orthorhombic BaSrCu2S3 (space group #47); DFT (r2SCAN); mean atomic volume 22 Å3/atom
TiMn2Rh (space group P4/mmm); DFT (r2SCAN); mean atomic volume 14 Å3/atom
hexagonal NaCdAs (space group #186); DFT (r2SCAN); K_0 47 GPa
Pd2C (space group Amm2); DFT (r2SCAN); net magnetic moment μ 0.0 μB/atom